Calculated properties

According to transition-state theory on ωB97M-V//r²SCAN+rVV10, the reaction O-H* + Hf(OtBu)4 → O-Hf(OtBu)3* + tBuOH (Hf(OtBu)4 = tetrakis(tert-butoxo)hafnium) at a full inhibitor layer of bis(dimethylamino)dimethylsilane (bound by SiMe2(NMe2)2 + H* → SiC4H12N* + C2H7N; 2.1 per nm²), less one molecule per cell, on a-SiO$_2$ with an OH site density of 4.1 sites/nm² (1.45 nm² slab cell, gas phase at 10 Pa) (remark: not checked against measurements; crowded by its periodic images; one patch of a glass that a learned potential made; the reference layer relaxed to a lower form; the slab has a lower form; with estimated vibrations) has a log10 of the net turnover frequency in s⁻¹ at 150 °C, neglecting competing reactions of 3.0, a log10 of the net turnover frequency in s⁻¹ at 250 °C, neglecting competing reactions of 1.4 and a log10 of the net turnover frequency in s⁻¹ at 350 °C, neglecting competing reactions of 0.3.